NiCu2Be2 in I4/mmm, (001) slab / r2SCAN (remark: on (001), next to Be and Cu) / energy of H2's fragments side by side in r2SCAN: -0.49 eV
Ag2HgGeS4 in Pc / DD-RSH-CAM with spin-orbit coupling / calculated band gap: 1.9 eV